Simulation summary

| Formula | Symmetry | System | Functional | Result |
|---|---|---|---|---|
| MgTa2O6 | P321 | electrons | r²SCAN with spin–orbit coupling | maximum S²σ/τ at 300 K 9.1 ×10¹⁰ W/(m K² s); maximum S²σ/τ at 600 K 16 ×10¹⁰ W/(m K² s); maximum S²σ/τ at 900 K 21 ×10¹⁰ W/(m K² s) |
| Mg3InGaO6 | R3m | - | r2SCAN | highest electromechanical coupling k² in the thickness-shear mode 1.4 %; maximum effective transverse piezoelectric coefficient e31,f 0.32 C/m²; maximum piezoelectric energy-harvesting figure of merit (FOM) 1.2 GPa |